TaH* dissociation to Ta* and H* on the Si-terminated TaSi2(10-12) surface; harmonic transition-state theory on RPBE//rev-vdW-DF2; log10 of the reverse reaction rate per site in s⁻¹ at unit coverages and 300 °C 11.3
the reaction TiHBr3* → TiBr3* + H* on Al-terminated Al3Ti(110); harmonic transition-state theory on rev-vdW-DF2 (remark: this method missed its lab check on barriers; the program warned about an electronic state); log10 of the reverse reaction rate per site in s⁻¹ at unit coverages and 300 °C 10.2
the reaction SiClN(C(CH3)(NCH(CH3)2))(CH(CH3)2)* → SiN(C(CH3)(NCH(CH3)2))(CH(CH3)2)* + Cl* on Ni-terminated δ-Ni2Si(100) (axes b < a < c); harmonic transition-state theory on RPBE//rev-vdW-DF2 (remark: the surface itself rearranges); log10 of the reverse reaction rate per site in s⁻¹ at unit coverages and 300 °C 5.0
surface reaction SiH2I_ads → SiH2_ads + I_ads on C54-type TiSi2(131) terminated by both Si and Ti atoms (axis convention a < b < c); harmonic transition-state theory on optB88-vdW//rev-vdW-DF2 (remark: the same calculation in rev-vdW-DF2 missed its lab check on barriers; no saddle was found on the path); log10 of the reverse reaction rate per site in s⁻¹ at unit coverages and 300 °C 7.1
the reaction H2* → 2 H* on Ir(111) precovered with 7.8 F per nm², 1.03 nm² cell; harmonic transition-state theory on optB88-vdW//rev-vdW-DF2 (remark: the same calculation in rev-vdW-DF2 missed its lab check on clean surfaces' barriers); log10 of the reverse reaction rate per site in s⁻¹ at unit coverages and 300 °C 11.2; log10(reaction probability per collision from the gas) at 300 °C, site blocking by the layer ignored 0.0
the reaction CH2CNH* → CH2CN* + H* on Cu(111); harmonic transition-state theory on RPBE//rev-vdW-DF2; log10 of the reverse reaction rate per site in s⁻¹ at unit coverages and 300 °C 7.5; log10 of the reactive sticking coefficient at 300 °C -9.0
AlH2I(ads) → AlHI(ads) + H(ads) on Al-terminated γ-TiAl(110); harmonic transition-state theory on optB88-vdW//rev-vdW-DF2 (remark: the same calculation in rev-vdW-DF2 missed its lab check on barriers); log10 of the reverse reaction rate per site in s⁻¹ at unit coverages and 300 °C 9.1; log10 of the reactive sticking coefficient at 300 °C 0.0
surface reaction Al(C2H5)3(ads) + CuCl(ads) → Al(C2H5)3Cl(ads) + Cu(ads) on Al-terminated θ-CuAl2(001); harmonic transition-state theory on r2SCAN+rVV10//rev-vdW-DF2 (remark: the same calculation in rev-vdW-DF2 missed its lab check on barriers; the surface itself rearranges; further bonds break past the saddle); log10 of the reverse reaction rate per site in s⁻¹ at unit coverages and 300 °C 6.6
splitting of surface-bound H2O into surface-bound OH and H on the Al/Ni-terminated (110) face of NiAl already carrying 10.7 adsorbed oxygen atoms per square nanometer, periodic surface cell of 0.94 square nanometres; harmonic transition-state theory on RPBE//rev-vdW-DF2 (remark: the surface itself rearranges; an adsorbed state may be short-lived; the barrier may be too high, as the path starts above the reactants' lowest state); log10 of the reverse reaction rate per site in s⁻¹ at unit coverages and 300 °C 1.9
dissociation of adsorbed C2H4 into 2 adsorbed CH2 on the Si-terminated tetragonal WSi2(112) surface; harmonic transition-state theory on RPBE//rev-vdW-DF2 (remark: the surface itself rearranges); log10 of the reverse reaction rate per site in s⁻¹ at unit coverages and 300 °C 0.0
elementary step MoOI3* + * → MoI3* + O* on Mo(110); harmonic transition-state theory on RPBE//rev-vdW-DF2 (remark: a bond is so stretched that an adsorbate may be little more than its pieces; further bonds break past the saddle); log10 of the reverse reaction rate per site in s⁻¹ at unit coverages and 300 °C 7.9
elementary step MoO2Cl2* + SiCl3* → MoO2Cl* + SiCl4* on Si-terminated tetragonal MoSi2(112); harmonic transition-state theory on rev-vdW-DF2 (remark: this method missed its lab check on barriers; the surface itself rearranges; further bonds break past the saddle); log10 of the reverse reaction rate per site in s⁻¹ at unit coverages and 300 °C 1.5
elementary step RuI2* + * → RuI* + I* on Ru(0001); harmonic transition-state theory on r2SCAN+rVV10//rev-vdW-DF2 (remark: the same calculation in rev-vdW-DF2 missed its lab check on barriers; a pose with a barely broken bond is lower); log10 of the reverse reaction rate per site in s⁻¹ at unit coverages and 300 °C 11.4
SiI3OC(CH3)(CHC(CH3)(O))_ads → acac_ads + SiI3_ads on PtSi(011) (Si termination, b < a < c), acac: acetylacetonate; harmonic transition-state theory on optB88-vdW//rev-vdW-DF2 (remark: the same calculation in rev-vdW-DF2 missed its lab check on barriers; a pose with a barely broken bond is lower; only an estimate, as no saddle converged); log10 of the reverse reaction rate per site in s⁻¹ at unit coverages and 300 °C 0.3
the reaction W(CO)6* + O* → W(CO)5* + CO2* on W(110); harmonic transition-state theory on r2SCAN+rVV10//rev-vdW-DF2 (remark: the same calculation in rev-vdW-DF2 missed its lab check on barriers; DFT didn't follow the whole path); log10 of the reverse reaction rate per site in s⁻¹ at unit coverages and 300 °C -28.5
ligand dissociation step on Rh(111) (BH2OC(CF3)(CHC(CF3)(O))* → hfac* + BH2*), hfac: hexafluoroacetylacetonate; harmonic transition-state theory on optB88-vdW//rev-vdW-DF2 (remark: the same calculation in rev-vdW-DF2 missed its lab check on barriers; the barrier may be far too high, as the path may not begin at the reactant's lowest pose); log10 of the reverse reaction rate per site in s⁻¹ at unit coverages and 300 °C 7.9; log10 of the reactive sticking coefficient at 300 °C 0.0
the reaction SiI3OCH3* → CH3O* + SiI3* on Si-terminated NbSi2(10-12); harmonic transition-state theory on RPBE//rev-vdW-DF2 (remark: the path may rise further; a lower path, on which other bonds change too, may exist; only an estimate, as no saddle converged; further bonds break past the saddle); log10 of the reverse reaction rate per site in s⁻¹ at unit coverages and 300 °C -0.1; log10 of the reactive sticking coefficient at 300 °C -13.6
cleavage of one H atom from adsorbed SiH3 to form SiH2* and H* on the Sc/Si termination of ScSi(010) (axes chosen so that c < a < b); harmonic transition-state theory on optB88-vdW//rev-vdW-DF2 (remark: the same calculation in rev-vdW-DF2 missed its lab check on barriers; the program warned about an electronic state); log10 of the reverse reaction rate per site in s⁻¹ at unit coverages and 300 °C 9.1
elementary step SiH3* + * → SiH2* + H* on Ni(111); harmonic transition-state theory on rev-vdW-DF2 (remark: this method missed its lab check on barriers); log10 of the reverse reaction rate per site in s⁻¹ at unit coverages and 300 °C 10.5
Cl atom transfer from adsorbed CH3Cl to the Si-terminated CoSi2(111) surface, leaving CH3*; harmonic transition-state theory on RPBE//rev-vdW-DF2; log10 of the reverse reaction rate per site in s⁻¹ at unit coverages and 300 °C -7.2; log10 of the reactive sticking coefficient at 300 °C -14.4
cyclo[C(CH2CH3)CH2CH2CH2CH]* → cyclo[C(CH2CH3)CH2CH2CHCH]* + H* on Si-terminated IrSi(011) (b < a < c); harmonic transition-state theory on RPBE//rev-vdW-DF2; log10 of the reverse reaction rate per site in s⁻¹ at unit coverages and 300 °C 5.6; log10 of the reactive sticking coefficient at 300 °C -12.7
the reaction Mo(NH2)(HI)I* → Mo(NH2)I* + HI* on Mo/N-terminated β-Mo2N(001); harmonic transition-state theory on rev-vdW-DF2 (remark: this method missed its lab check on barriers; the program warned about an electronic state); log10 of the reverse reaction rate per site in s⁻¹ at unit coverages and 300 °C 8.7
the reaction Al(C2H5)3* + RhF6* → Al(C2H5)3F* + RhF5* on Al/Rh-terminated RhAl(110); harmonic transition-state theory on optB88-vdW//rev-vdW-DF2 (remark: the same calculation in rev-vdW-DF2 missed its lab check on barriers; a bond is so stretched that an adsorbate may be little more than its pieces; the saddle is mainly another motion than the bond's breaking; further bonds break past the saddle); log10 of the reverse reaction rate per site in s⁻¹ at unit coverages and 300 °C -20.2
H transfer to the surface, SiH3OC(CH3)(CHC(CH3)(O))* → SiH2OC(CH3)(CHC(CH3)(O))* + H*, on Co(0001); harmonic transition-state theory on RPBE//rev-vdW-DF2 (remark: the path may rise further; it probably has a faster way to split; only an estimate, as no saddle converged; further bonds break past the saddle); log10 of the reverse reaction rate per site in s⁻¹ at unit coverages and 300 °C 0.6; log10 of the reactive sticking coefficient at 300 °C -11.3